Calculated properties

Calculations on interstitial O atom in the vicinity of the a-HfO$_2$/a-In$_2$O$_3$ interface (0.3 Å deep in the a-HfO$_2$ layer measured from interface 2, with bonds to 1 Hf and 2 O when charged +2, and to 3 Hf when charged -2) with r2SCAN (remark: one site in one model; one charge is only metastable; the glass itself may hold the carrier; the same calculation in HSE06 missed its lab check) yield a transition level above valence band of amorphous In2O3 (+1/0) of -0.26 eV.